Calculated properties

Q: What does SevenNet-0 (machine-learned potential) give for LiCuF2 (P4/mmm) (remark: doubtful: it relaxed to a cell whose proportions differ from the given one's by over 8%)?
A: The heat of formation is -1.87 eV/atom.

Q: What does LDA give for K2NiF4 (I4/mmm)?
A: The heat of formation is -2.67 eV/atom.

Q: What does SevenNet-l3i5 (machine-learned potential) give for In3ScN4 (P3m1)?
A: The heat of formation is -0.37 eV/atom.

Task: estimate the LDA result for a sheet of GeSb2STe3.
Answer: heat of formation -0.13 eV/atom

Q: What does r2SCAN give for an isolated sheet of PbBi2Te4?
A: The heat of formation is -0.32 eV/atom.

Q: What does PBEsol give for YNbO4 (P21) (remark: doubtful: it includes the strain energy of another functional's geometry)?
A: The heat of formation is -3.16 eV/atom.

Q: What does PBEsol give for Cu2ScAlO4 (P-3m1)?
A: The heat of formation is -2.18 eV/atom.

Task: estimate the PBEsol result for Al2GaBNSb3 (Amm2).
Answer: heat of formation 0.02 eV/atom

Q: What does SevenNet-0 (machine-learned potential) give for BaZnAsF (P4/nmm)?
A: The heat of formation is -1.91 eV/atom.

Q: What does PBE give for Pt7CoGeSn3 (Pm)?
A: The heat of formation is -0.27 eV/atom.

Task: estimate the PET-OMat-S (machine-learned potential) result for Au2Cu2In (P3m1).
Answer: heat of formation 0.09 eV/atom

Task: estimate the SevenNet-0 (machine-learned potential) result for CuBr (P63mc).
Answer: heat of formation -0.33 eV/atom
In the lab, CuBr (F-43m) shows a formation enthalpy of -24.85 kcal/mol.

Q: What does vdW-DF2 give for Zn4Se3O (Cm)?
A: The heat of formation is -0.87 eV/atom.

Task: estimate the SevenNet-l3i5 (machine-learned potential) result for FePtAs (P-62m).
Answer: heat of formation -0.04 eV/atom

Q: What does PET-OMat-S (machine-learned potential) give for Ce3Ga (Pm-3m)?
A: The heat of formation is -0.24 eV/atom.

Task: estimate the PBEsol result for ZrGeO4 (P4/mmm).
Answer: heat of formation -2.18 eV/atom